DFT results

[HSE] Ti2TaMo6 [C2/m], (010) surface, 6.6 Å film: work function = 4.81 eV
[OFR2] La2AlSi [P21/m], (100) surface, 17.5 Å film: work function = 3.53 eV
[MS-PBEl] TiRu2Ge, (110) film, about 8 Å thick, with Pb for the outermost Ge: work function = 4.03 eV
[HSE] Cr3 V5 [P4/mmm, tetragonal], (110) surface, 6.1 Å film: work function = 4.89 eV
[PBEsol+SOC] Co1 Ru4, (0001) thin film, about 11 Å thick ({111} on the underlying cubic axes), with Fe for the outermost Ru: work function = 4.68 eV
[GAM] Au2 Ga1 Zr1 [Fm-3m, cubic], (110) surface, 7.0 Å film: work function = 4.33 eV
[HSE] Sc3Au2CuZn3 [P-62m], (10-10) surface, 6.1 Å film: work function = 3.43 eV
[GGA-PBEsol] CaSn2Bi2 [R-3m], (10-11) surface, 7.7 Å film: work function = 4.25 eV